Q: What does r2SCAN+rVV10 give for surface-hydroxylated m-ZrO₂(1̄11) having 4.5 bridging hydroxyls (OH) per nm² and then taking up 0.8 HF/nm² (1.33 nm² surface cell) (remark: a rebuilt layer, which a real surface needn't reach; from a provisional projection)?
A: The mean ICOHP of the intact back bonds to Zr before the modification (surface O bonded to 1 H of the added atoms) is -2.55 eV and the mean ICOHP of the intact back bonds to Zr after the modification (surface O bonded to 1 H of the added atoms) is -2.73 eV.